Simulation summary

| crystal | theory | remark | ΔG_ads (harmonic approximation, 200 °C, 10 Pa) [eV] | ΔG_ads (harmonic approximation, 300 °C, 10 Pa) [eV] | ΔG_ads (harmonic approximation, 400 °C, 10 Pa) [eV] |
|---|---|---|---|---|---|
| CH3CHCH2 adsorbed on Al/Cu-terminated η2-CuAl(001) (axes b < c < a) | r²SCAN+rVV10//rev-vdW-DF2 | the same calculation in rev-vdW-DF2 missed its lab check on binding energies | 0.06 | 0.33 | 0.60 |
| CH₂CNCCH/CoSi₂(110) with mixed Co/Si termination | optB88-vdW//rev-vdW-DF2 | the same calculation in rev-vdW-DF2 missed its lab check on binding energies | -2.31 | -1.97 | -1.64 |
| Ti(N(CH₃)₂)2Cl₂ adsorbed on Si/Ti-terminated Ti₅Si₃(0001) | optB88-vdW//rev-vdW-DF2 | the same calculation in rev-vdW-DF2 missed its lab check on binding energies | -1.76 | -1.41 | -1.07 |